Cu₂CdSiS₂Se₂ [Fmm2, orthorhombic] by MS2 => calculated smallest direct gap 0.949 eV